crystal & space group & system & experimental value & functional & remark & result \\
\hline
Rb2PbF6 & P-3m1 & (01-11) surface & - & r2SCAN & - & surface energy 0.19 J/m2 \\
LiGe₂SbTe₄ & R3m & temperature: 600, bands: hse06, carriers: holes, doping: 19 & - & phonons at Γ and the response to a field (r2SCAN+rVV10) & - & static permittivity, as AMSET was given it 214.3; polar phonon's effective energy 22 meV \\
TaSb3O8 & P-1 & - & - & r2SCAN+rVV10 & - & density 7.17 g/cm³; energy above competing phases 2 meV/atom; cohesive energy 5.31 eV/atom \\
rock-salt CdS & - & (311) surface & - & r2SCAN & - & surface energy 0.51 J/m2 \\
Mg2BeP2 & P63/mmc & - & - & r2SCAN with independent particles and G0W0's gap, at long wavelengths & - & long-wave birefringence by independent particles 0.082; long-wave refractive index by independent particles 2.54 \\
SiC₇ & P-43m & - & - & HISS & - & calculated band gap by HISS 4.41 eV; calculated excess of the least direct gap over the band gap by HISS 0.24 eV \\
Zr4Au2B & Fd-3m & (111) surface & - & PBEsol & - & surface energy 1.74 J/m2 \\
wurtzite BeTe & P6₃mc & - & BeTe (F-43m): density 5.09 g/cm³, cohesive energy 661 kJ/mol (heats of formation) & r2SCAN+rVV10 & - & density 5.06 g/cm³; cohesive energy 3.65 eV/atom \\
Ni₃Ga₃Si₄ & Im-3m & (110) surface, treated as non-magnetic & - & r2SCAN & - & surface energy 1.08 J/m2 \\
TiNb₂Ga & P4₂/mmc & - & - & r2SCAN & - & volume 16.9 Å³/atom \\
brownmillerite Ca₂Al₂O₅ & - & - & - & HSE06 & - & calculated least direct gap 5.30 eV \\
La₁₆Al₁₅SbO₄₈ & R3 & element: O & - & HSE06, with a core hole and no reference & - & mean O 1s binding energy with a core hole in HSE06 529.29 eV \\
NaAu₂Tl & Pmma & - & - & phonons alone in r2SCAN, at 300 K & - & mean free path of electrons at 300 K in r2SCAN 7.3 nm \\
Ba₂AlSbTe₅ & Pnma & - & - & r2SCAN+rVV10 & - & bulk modulus 26 GPa \\
Rb₅Li₈Mg₆H₈F₁₇ & Amm2 & - & - & r2SCAN+rVV10 & - & bulk modulus 63 GPa \\
Sc2GeSe4 & R-3m & - & - & r2SCAN+rVV10 & - & formation energy -1.39 eV/atom \\
MgBe₃GeN₄ & P3m1 & - & - & r2SCAN & - & hydrostatic piezoelectric coefficient 1.9 pC/N; least principal strain coefficient in a field along the polar axis -0.6 pC/N; largest piezoelectric shear coefficient 4.2 pC/N; largest coupling of a shear thickness vibration 2.1 % \\
Pt₃Cu₂ZnH₂ & P4/mmm & - & - & r2SCAN & - & volume 11.0 Å³/atom \\
Li₁₀Bi₄Te₃ & P4/mmm & - & - & r2SCAN+rVV10 & - & bulk modulus 33 GPa \\
Cu11Zn3GeS15 & Cm & - & - & r2SCAN & - & width of the clear window above the lowest plasmon 0.25 eV; width of the hyperbolic range of photon energy 0.00 eV; chroma C* 45; lightness L* 39; redness a* 45; yellowness b* -4 \\
LiBe₁₅C₈ & F-43m & - & - & r2SCAN & - & volume 6.8 Å³/atom \\
Ag₂NbSbO₆ & R3 & (0001) surface & - & r2SCAN & - & surface energy 0.39 J/m2 \\
TaVO₄ & Pmm2 & - & - & r2SCAN+U & - & shear modulus 97 GPa; Young's modulus 254 GPa \\
Y₃N₂S & P-3m1 & (01-14) surface & - & r2SCAN & - & surface energy 0.95 J/m2 \\
Cs₂HgCdF₆ & Fm-3m & - & - & r2SCAN & - & formation energy -2.46 eV/atom \\
Cu2O3 & Fdd2 & (311) surface & - & r2SCAN & may be polar & surface energy 0.94 J/m2 \\
HfNb₂C₃ & P4/nmm & - & - & r2SCAN & - & shear modulus 210 GPa; Young's modulus 506 GPa \\
Be₃P₂ & I-42d & - & - & TASK & - & calculated excess of the least direct gap over the band gap in TASK 0.00 eV \\
CsCl-type ScRu & - & - & - & r2SCAN & - & bulk modulus 152 GPa \\
SnBi2Sb2 & P-3m1 & (01-15) surface & - & r2SCAN & - & work function 4.05 eV \\
Pb4Sn2VSbO13 & P21 & temperature: 300 & - & r2SCAN & - & lattice thermal conductivity in its best direction at 300 K by the Boltzmann equation in r2SCAN 1.35 W/(m K); mean lattice thermal conductivity with one isotope of each element at 300 K by the Boltzmann equation in r2SCAN 1.15 W/(m K); share of the heat-carrying phonons' scattering that is by four-phonon collisions at 300 K by the Boltzmann equation in r2SCAN 15.9 %; free path beyond which half of the heat is carried at 300 K by the Boltzmann equation in r2SCAN 5.0 nm; lattice thermal conductivity along a at 300 K by the Boltzmann equation in r2SCAN 0.99 W/(m K); lattice thermal conductivity along b at 300 K by the Boltzmann equation in r2SCAN 1.35 W/(m K) \\
Mg₃BiN & P6₃/mmc & - & - & r2SCAN+rVV10 & - & formation energy -0.67 eV/atom \\